compound; symmetry; system; functional; result; measured
MgAlBO4; Pnma; (112) surface; r²SCAN; surface energy γ 1.63 J/m2; -
cubic RuMoV₂; Fm3̄m; (110) surface; r2SCAN+rVV10; surface energy γ 3.38 J/m2; -
orthorhombic NbRuNa₂O₆; Imma; -; r²SCAN; "maximum magnetic moment on an individual atom 1.50 μB; magnetisation μ_0M 0.00 T; min(E_non-FM) − E_FM -33 meV per magnetic atom"; -
β-lead monoxide; Pbcm; -; r²SCAN; ΔH_f -1.24 eV atom⁻¹; formation enthalpy -215.33 kJ/mol (β, yellow, orthorhombic, 298.15 K)
monoclinic ThCr₄La₁₁N₂₀; C2; -; r²SCAN; incompressibility 131 GPa; -
monoclinic AlInPd₄; P2₁/m; -; r2SCAN+rVV10; net spin moment 0.00 μ_B/atom; -
orthorhombic Ga₆CoFe; Cmmm; -; PBEsol; "modulus of rigidity (G) 68 GPa; Young's modulus 170 GPa"; -
Ba2SrBeO4; P-3c1; -; r2SCAN+rVV10; "calculated density 5.53 g cm⁻³; energy above the convex hull of competing phases 22 meV per atom; E_coh 5.66 eV atom⁻¹"; -
tetragonal Pd₅Li₂H₃; I4/mmm; -; r²SCAN; net spin moment 0.00 μ_B/atom; -
monoclinic LaTaO₄ (lanthanum orthotantalate); C2/c; (010) surface, against: SiC; HSE06, as a correction to r2SCAN; "HSE06 ionisation potential (IP) 7.89 eV; HSE06 electron affinity 2.21 eV"; -
hexagonal Pt₃Ho₇; P6₃mc; (101̄0) surface; r²SCAN; surface energy γ 1.09 J/m2; -
monoclinic TaOI₂; C2/m; (100) surface; r2SCAN+rVV10; ionisation energy 5.26 eV; -
tetragonal SnCdNa₂S₄; I4̄; -; HSE06; "calculated E_g^dir 2.99 eV; calculated E_g^SOC 2.98 eV"; -
Zr3As2; Pnma; -; r²SCAN; net spin moment 0.00 μ_B/atom; -
scheelite-type CaMoO4; I41/a; (112) surface; r2SCAN+rVV10; surface energy γ 0.80 J/m2; -
orthorhombic AlNi₅Co₄; Cmmm; -; r²SCAN; incompressibility 210 GPa; -